- hemimorphite (Zn$_4$Si$_2$O$_7$(OH)$_2$·H$_2$O): DFT-r2SCAN calculated least direct gap 4.02 eV